Calculated properties

zinc pyroarsenate (#12), +1.5% isotropic strain within the (100) plane
functional: PBE
calculated Eg: 1.7 eV

ordered Ge0.75Si0.25O2 (#5), +1% uniaxial deformation along [100]
functional: HSE06@PBE
calculated Eg: 5.5 eV

La3TiAl2O9 (lanthanum titanium aluminum oxide) (#65)
functional: r2SCAN+rVV10
calculated Eg: 0.0 eV

berndtite (stannic sulfide) (#164)
functional: HSE06
calculated Eg: 2.1 eV
experiment: band gap = 2.2 eV (298 K, direct)

4H-zinc monosulfide
functional: HSE06
calculated Eg: 3.5 eV
experiment: band gap = 3.85 eV (4H)

SnZnSe2 (tin zinc selenide) (#187)
functional: HSEsol
calculated Eg: 0.6 eV

1T-stannic selenide
functional: GW (G0W0@PBE)
calculated Eg: 0.9 eV
experiment: band gap = 1.0 eV (CdI2 type (C6), indirect)

ordered GaSb0.75P0.25 (#215)
functional: revTPSS
calculated Eg: 0.0 eV

defect chalcopyrite cadmium indium telluride
functional: PBEsol0
calculated Eg: 2.1 eV
experiment: band gap = 1.15 eV (293 K, indirect, unpolarized, optical absorption)

InGa2N2As (P3m1)
functional: r²SCAN
calculated Eg: 0.0 eV

BiSbTe3 (#11)
functional: HSE06
calculated Eg: 0.4 eV

ordered In0.25Ga0.75P0.75Sb0.25 (#25), +1.2% uniaxial deformation along [100]
functional: PBEsol+D3(BJ)
calculated Eg: 0.0 eV

Hf2Zr3TaN6 (hafnium zirconium tantalum nitride) (#156), (0001)-plane biaxial strain: -4.5%, cell clamped out of plane
functional: PBE
calculated Eg: 0.0 eV

rutile (titanium(IV) oxide), +1.5% isotropic strain within the (100) plane
functional: PBEsol
calculated Eg: 1.8 eV
experiment: unstrained TiO2 (rutile, P42/mnm): band gap = 3.0 eV (bulk)

TiVSi2 (Pmmm)
functional: LDA
calculated Eg: 0.0 eV

HfMoTe4 (hafnium molybdenum telluride) (#31)
functional: PBE+D3(BJ)
calculated Eg: 0.0 eV